At the DFT (r2SCAN) level, ZnMgSi2Sb3P (space group P1) shows a cell volume per atom of 26.3 Å³ per atom.